Calculated properties

We ran rev-vdW-DF2//r2SCAN+rVV10 on the reaction Cu* + CH3COOH(g) → Cu(CH3COO)* + H* (on O) at a top Cu atom (originally bonded to 1 O) on pristine Cu<sub>2</sub>O(111) surface (lateral cell area of 1.24 nm²) (remark: not checked against measurements; a state may be metastable; another spin state is close in energy; its electronic state is in doubt) and found that its ligand uptake energy (negative = exothermic) is -1.18 eV.